Simulation summary

isolated Ag adatom on Mo(110) by r2SCAN+rVV10 (remark: this method missed its lab check on metal adatoms) → adatom adsorption energy, E_ads = E(slab+atom) − E(slab) − E(atom) -3.065 eV
Ag monomer on the bare TiN(111) surface with Ti termination by rev-vdW-DF2 (remark: the same calculation in r2SCAN+rVV10 missed its lab check on metal adatoms; the program warned about an electronic state) → adatom adsorption energy, E_ads = E(slab+atom) − E(slab) − E(atom) -3.078 eV
isolated Ru adatom on Cu(111) with 25% Bi in the top layer by RPBE (remark: the same calculation in r2SCAN+rVV10 missed its lab check on metal adatoms; the adatom is metastable, as it's lower once it enters or rearranges the surface; functionals disagree on its spin; the added element's arrangement is assumed) → adatom adsorption energy, E_ads = E(slab+atom) − E(slab) − E(atom) -3.259 eV
a single Ru adatom on Co(0001) with Bi in a quarter of its top layer by r2SCAN+rVV10 (remark: this method missed its lab check on metal adatoms; the adatom is metastable, as it's lower once it enters or rearranges the surface; the added element's arrangement is assumed) → adatom adsorption energy, E_ads = E(slab+atom) − E(slab) − E(atom) -4.568 eV
Au adatom on Au(1 ML)/W(110), pseudomorphic by PBEsol (remark: the same calculation in r2SCAN+rVV10 missed its lab check on metal adatoms; the added element's arrangement is assumed) → adatom adsorption energy, E_ads = E(slab+atom) − E(slab) − E(atom) -3.182 eV
a single Ni adatom on Si(100)-(2×1), with one Cl on each dimer atom by PBEsol (remark: the same calculation in r2SCAN+rVV10 missed its lab check on metal adatoms; it lies within the top layers, so is no ordinary adatom) → adatom adsorption energy, E_ads = E(slab+atom) − E(slab) − E(atom) -5.070 eV
isolated Y atom on a single MoS₂ layer by HSE06+D3(BJ)//r2SCAN+rVV10 (remark: the same calculation in r2SCAN+rVV10 missed its lab check on metal adatoms; the program warned about an electronic state) → adatom adsorption energy, E_ads = E(slab+atom) − E(slab) − E(atom) -2.724 eV
Ru/Rh(2 ML)/Ir(111) (single adatom, pseudomorphic film) by PBEsol (remark: the same calculation in r2SCAN+rVV10 missed its lab check on metal adatoms; functionals disagree on its spin; the added element's arrangement is assumed) → adatom adsorption energy, E_ads = E(slab+atom) − E(slab) − E(atom) -5.703 eV
a single H adatom on Ti(0001) by r2SCAN+rVV10 (remark: not checked against measurements) → adatom adsorption energy, E_ads = E(slab+atom) − E(slab) − E(atom) -3.536 eV
a single Mo adatom on Ta(110) with Co in a quarter of its top layer by PBEsol (remark: the same calculation in r2SCAN+rVV10 missed its lab check on metal adatoms; the adatom is metastable, as it's lower once it enters or rearranges the surface; the added element's arrangement is assumed) → adatom adsorption energy, E_ads = E(slab+atom) − E(slab) − E(atom) -6.211 eV
a single Mo adatom on two layers of pseudomorphic Re on Ru(0001) by PBEsol (remark: the same calculation in r2SCAN+rVV10 missed its lab check on metal adatoms; the added element's arrangement is assumed) → adatom adsorption energy, E_ads = E(slab+atom) − E(slab) − E(atom) -5.657 eV
lone Co atom on otherwise adsorbate-free θ-TaN(0001) with Ta as the outermost layer by rev-vdW-DF2 (remark: the same calculation in r2SCAN+rVV10 missed its lab check on metal adatoms; functionals disagree on its spin) → adatom adsorption energy, E_ads = E(slab+atom) − E(slab) − E(atom) -5.165 eV
atomic Co on a single HfS₂ sheet (1T polytype, isolated adatom) by HSE06+D3(BJ)//r2SCAN+rVV10 (remark: the same calculation in r2SCAN+rVV10 missed its lab check on metal adatoms) → adatom adsorption energy, E_ads = E(slab+atom) − E(slab) − E(atom) -2.586 eV
a single Pt adatom on Pt(110) by RPBE (remark: the same calculation in r2SCAN+rVV10 missed its lab check on metal adatoms) → adatom adsorption energy, E_ads = E(slab+atom) − E(slab) − E(atom) -4.705 eV
a single Co adatom on monolayer WSe2 by HSE06+D3(BJ)//r2SCAN+rVV10 (remark: the same calculation in r2SCAN+rVV10 missed its lab check on metal adatoms) → adatom adsorption energy, E_ads = E(slab+atom) − E(slab) − E(atom) -0.873 eV